DFT results

## Mo (110), bare, reaction HfCpCl3 → C5H4Cl3Hf* + H* (by C-H scission; HfCpCl3 = trichloro(cyclopentadienyl)hafnium), 1.12 nm² of surface per supercell
r2SCAN+rVV10 results
remark: not checked against measurements; other bonds change too
reaction energy (from the separated reactants to the adsorbed products, with the surface annealed): -3.59 eV

## elementary step *Al(C2H5)2(acac) → *Al(C2H5)2 + *acac on the Al/Co termination of CoAl(110), acac: acetylacetonate
rev-vdW-DF2 results
remark: this method puts whole depositions too far uphill; the program warned about an electronic state
reaction energy (each species adsorbed separately): 0.33 eV

## CH3C(CH)CH2* + O* -> CH2C(CH)CH2* + OH* on Ru (10-15)
RPBE//rev-vdW-DF2 results
remark: not checked against measurements
reaction energy (each species adsorbed separately): -0.03 eV

## the reaction Al(CH3)Br2* → Al(CH3)Br* + Br* on Al-terminated Al3Ti(110)
optB88-vdW//rev-vdW-DF2 results
remark: this method puts whole depositions too far uphill
reaction energy (each species adsorbed separately): 0.14 eV

## the reaction Al(CH3)2Cl* + TaI5* → Al(CH3)2ClI* + TaI4* on Al-terminated Al3Ta(110)
optB88-vdW//rev-vdW-DF2 results
remark: this method puts whole depositions too far uphill
reaction energy (each species adsorbed separately): -1.08 eV

## a-SiC:H with 42 at.% H (modeled as Si40C44H60), reaction Si-Si + HF → Si-F + H-Si of one molecule with one Si-Si bond, local environment of one typical 2.21 Å bond: 1 H, 2 C and 1 Si around the attacked Si, 3 C and 1 Si around the departing Si, with angles of 88°, 100° and 115° to the bond at the latter
rev-vdW-DF2 on r2SCAN+rVV10 geometries results
remark: the same calculation in r2SCAN+rVV10 missed its lab check on reaction energies; the glass is a bond-switching model; other bonds change too; the attacked bond doesn't fully break
reaction energy (from the free gas and the empty glass, negative if favourable): 0.05 eV

## reaction Ti(CH3CH(CH3)O)4* → Ti(CH3CH(CH3)O)3(CH3C(CH3)O)* + H* on Si-terminated C49-TiSi2(021) (axes a < c < b)
rev-vdW-DF2 results
remark: this method puts whole depositions too far uphill
reaction energy (each species adsorbed separately): -0.39 eV

## loss of one H atom from adsorbed CH3N(CH3)CH2CHN(CH3)CH3 to the Ni(111) surface, leaving CH3N(CH3)CH2CN(CH3)CH3* and H*
optB88-vdW//rev-vdW-DF2 results
remark: not checked against measurements
reaction energy (each species adsorbed separately): -0.14 eV